La2Rh4AuAs3 (P-4m2, No. 115), neutral native rhodium interstitial (Rh(i)), 30-atom cell, from the pure elements by DFT-PBEsol -> defect formation energy 1.7 eV
ZrTi4NbN6 (P3m1, No. 156), neutral zirconium on the titanium site (ZrTi) (site 1 of 4), 48-atom cell, from the pure elements by r2SCAN+D3(BJ) (remark: doubtful: the cells may differ in a second way, such as a distortion that only some of them made, so their differences needn't come from the stated change) -> defect formation energy 0.2 eV
YPd8Cu4 (C2/m, No. 12), neutral missing copper atom (VCu), 26-atom cell, from the pure elements by PET-MAD-S 1.6 (machine-learned potential) -> defect formation energy 1.3 eV
In2NP (Pmm2), neutral In interstitial, 24-atom cell, from the pure elements by PET-OMat-S (machine-learned potential) -> defect formation energy 2.6 eV
ordered Ge1.5Si3.5C (Cm, No. 8), neutral missing silicon atom (VSi) (site 4 of 7), 36-atom cell, from the pure elements by MS0 (remark: doubtful: it includes the strain energy of another functional's geometry) -> defect formation energy 3.3 eV
BaPdGa6 (P4/mmm, No. 123), neutral palladium on the gallium site (PdGa) (next to 3 Ga and 2 Pd), 32-atom cell, from the pure elements by DFT-PBEsol -> defect formation energy 0.1 eV
Sr2ZnGa2 (C2/m, No. 12), neutral zinc on the gallium site (ZnGa) (4-fold site), 30-atom cell, from the pure elements by PET-OMAD-S (machine-learned potential) -> defect formation energy 0.5 eV
Sc3HfPt12 (P4/mmm), neutral Pt vacancy (site 1 of 5), 32-atom cell, from the pure elements by rMS-RPBEl (remark: doubtful: it includes the strain energy of another functional's geometry) -> defect formation energy 2.5 eV
AgCu2 (C2/m, No. 12), neutral missing copper atom (VCu) (site 3 of 3), 36-atom cell, Ag-rich by DFT-PBEsol (remark: doubtful: it relaxed to a cell whose proportions differ from the given one's by over 8%) -> defect formation energy 1.0 eV
BaNb5O8 (P4/m, No. 83), neutral missing niobium atom (VNb) (5-fold site), 28-atom cell, from the pure elements by MACE-MPA-0 (machine-learned potential) -> defect formation energy 3.0 eV
Pb3Bi2S6 (P-1, No. 2), neutral missing sulfur atom (VS) (site 7 of 7), 44-atom cell, from the pure elements by DFT (LDA) (remark: doubtful: it includes the strain energy of another functional's geometry) -> defect formation energy 2.1 eV
SnCr2Te4 (I41/amd, No. 141), neutral missing tin atom (VSn), 28-atom cell, from the pure elements by DFT-PBEsol -> defect formation energy 0.0 eV
ZrVPt6 (P4/mmm, No. 123), neutral platinum on the zirconium site (Pt(Zr)), 32-atom cell, from the pure elements by PET-OMat-S (machine-learned potential) -> defect formation energy 3.5 eV
C (P6/mmm), neutral C vacancy, 72-atom cell, from the pure elements by DFT (LDA) (remark: doubtful: it includes the strain energy of another functional's geometry) -> defect formation energy 8.4 eV [observed: C (graphite, P63/mmc): vacancy formation energy 7 eV]
Fe4AlSi3 (P4/mmm, No. 123), neutral missing aluminum atom (VAl), 32-atom cell, from the pure elements by MS1 (remark: doubtful: it includes the strain energy of another functional's geometry) -> defect formation energy 3.4 eV
Pd2Te3 (P-3m1), neutral Pd vacancy (7-fold site), 30-atom cell, Te-rich by r2SCAN+rVV10 -> defect formation energy 0.3 eV